TaVCr (Imma) by DFT (r2SCAN) -> interband contribution to ε2 at 0.5 eV 16, interband contribution to ε2 at 0.75 eV 20, interband contribution to ε2 at 1 eV 35, interband contribution to ε2 at 1.25 eV 37, interband contribution to ε2 at 1.5 eV 37, interband contribution to ε2 at 2 eV 42
ZrRhIr2 (P4/mmm) by DFT (r2SCAN) -> interband contribution to ε2 at 3 eV 23, interband contribution to ε2 at 5 eV 13
Mg3Pd2Sn2 (C2/m) by DFT (r2SCAN) -> interband contribution to ε2 at 3 eV 14, interband contribution to ε2 at 5 eV 6.4
Sr2Au2Sb (Immm) by r2SCAN+rVV10 -> interband contribution to ε2 at 3 eV 8.7, interband contribution to ε2 at 5 eV 5.4
Y2Ag7Al3 (P2/m) by DFT (r2SCAN) -> interband contribution to ε2 at 3 eV 9.4, interband contribution to ε2 at 5 eV 6.0
LaNi6Si4 (P-6m2) by DFT (r2SCAN) -> interband contribution to ε2 at 0.5 eV 74, interband contribution to ε2 at 0.75 eV 48, interband contribution to ε2 at 1 eV 23, interband contribution to ε2 at 1.25 eV 19, interband contribution to ε2 at 1.5 eV 17, interband contribution to ε2 at 2 eV 18
Sc3Ru4Ga (P4/mmm) by DFT (r2SCAN) -> interband contribution to ε2 at 0.5 eV 52, interband contribution to ε2 at 0.75 eV 30, interband contribution to ε2 at 1 eV 15, interband contribution to ε2 at 1.25 eV 9.5, interband contribution to ε2 at 1.5 eV 9.3, interband contribution to ε2 at 2 eV 8.7
ZrZnGe (P4/nmm) by DFT (r2SCAN) -> interband contribution to ε2 at 0.5 eV 47, interband contribution to ε2 at 0.75 eV 41, interband contribution to ε2 at 1 eV 31, interband contribution to ε2 at 1.25 eV 25, interband contribution to ε2 at 1.5 eV 22, interband contribution to ε2 at 2 eV 18
TiCu5 (Cmmm) by DFT (r2SCAN) -> interband contribution to ε2 at 0.5 eV 67, interband contribution to ε2 at 0.75 eV 39, interband contribution to ε2 at 1 eV 27, interband contribution to ε2 at 1.25 eV 20, interband contribution to ε2 at 1.5 eV 16, interband contribution to ε2 at 2 eV 21
Sr2Au3Zn2 (Cmcm) by DFT (r2SCAN) -> interband contribution to ε2 at 0.5 eV 70, interband contribution to ε2 at 0.75 eV 47, interband contribution to ε2 at 1 eV 35, interband contribution to ε2 at 1.25 eV 30, interband contribution to ε2 at 1.5 eV 24, interband contribution to ε2 at 2 eV 13
RhAg8 (I4/mmm) by DFT (r2SCAN) -> interband contribution to ε2 at 0.5 eV 50, interband contribution to ε2 at 0.75 eV 33, interband contribution to ε2 at 1 eV 39, interband contribution to ε2 at 1.25 eV 29, interband contribution to ε2 at 1.5 eV 27, interband contribution to ε2 at 2 eV 16
MnPtZn2 (I4/mmm) by DFT (r2SCAN) -> interband contribution to ε2 at 3 eV 13, interband contribution to ε2 at 5 eV 7.8
Ba2Ni5Sn4 (C2/m) by DFT (r2SCAN) -> interband contribution to ε2 at 3 eV 9.4, interband contribution to ε2 at 5 eV 7.2
GdZn (Pm-3m) by DFT (r2SCAN) -> interband contribution to ε2 at 3 eV 10, interband contribution to ε2 at 5 eV 4.8
La2Zn2Si (C2/m) by DFT (r2SCAN) -> interband contribution to ε2 at 0.5 eV 58, interband contribution to ε2 at 0.75 eV 37, interband contribution to ε2 at 1 eV 27, interband contribution to ε2 at 1.25 eV 20, interband contribution to ε2 at 1.5 eV 18, interband contribution to ε2 at 2 eV 18
Ca3Ga8 (Immm) by DFT (r2SCAN) -> interband contribution to ε2 at 3 eV 17, interband contribution to ε2 at 5 eV 6.7
Sr2Pt2Bi (C2/c) by r2SCAN+rVV10 -> interband contribution to ε2 at 0.5 eV 27, interband contribution to ε2 at 0.75 eV 16, interband contribution to ε2 at 1 eV 19, interband contribution to ε2 at 1.25 eV 18, interband contribution to ε2 at 1.5 eV 16, interband contribution to ε2 at 2 eV 17
Ni3InTe2 (I4/mmm) by DFT (r2SCAN) -> interband contribution to ε2 at 0.5 eV 57, interband contribution to ε2 at 0.75 eV 32, interband contribution to ε2 at 1 eV 24, interband contribution to ε2 at 1.25 eV 20, interband contribution to ε2 at 1.5 eV 16, interband contribution to ε2 at 2 eV 19
ZrBe2 (P6/mmm) by DFT (r2SCAN) -> interband contribution to ε2 at 0.5 eV 16, interband contribution to ε2 at 0.75 eV 21, interband contribution to ε2 at 1 eV 36, interband contribution to ε2 at 1.25 eV 32, interband contribution to ε2 at 1.5 eV 19, interband contribution to ε2 at 2 eV 11
HfCo4Pd (F-43m) by DFT (r2SCAN) -> interband contribution to ε2 at 0.5 eV 75, interband contribution to ε2 at 0.75 eV 59, interband contribution to ε2 at 1 eV 64, interband contribution to ε2 at 1.25 eV 47, interband contribution to ε2 at 1.5 eV 38, interband contribution to ε2 at 2 eV 18
SrCaZnIn (F-43m) by DFT (r2SCAN) -> interband contribution to ε2 at 0.5 eV 41, interband contribution to ε2 at 0.75 eV 23, interband contribution to ε2 at 1 eV 14, interband contribution to ε2 at 1.25 eV 14, interband contribution to ε2 at 1.5 eV 15, interband contribution to ε2 at 2 eV 12
Y2Pd4InSi3 (P-4m2) by DFT (r2SCAN) -> interband contribution to ε2 at 0.5 eV 67, interband contribution to ε2 at 0.75 eV 33, interband contribution to ε2 at 1 eV 24, interband contribution to ε2 at 1.25 eV 17, interband contribution to ε2 at 1.5 eV 13, interband contribution to ε2 at 2 eV 11
Cr2RhB2 (Immm) by DFT (r2SCAN) -> interband contribution to ε2 at 3 eV 21, interband contribution to ε2 at 5 eV 9.5
Sr3LaMg4 (P4/mmm) by DFT (r2SCAN) -> interband contribution to ε2 at 0.5 eV 84, interband contribution to ε2 at 0.75 eV 43, interband contribution to ε2 at 1 eV 20, interband contribution to ε2 at 1.25 eV 15, interband contribution to ε2 at 1.5 eV 15, interband contribution to ε2 at 2 eV 11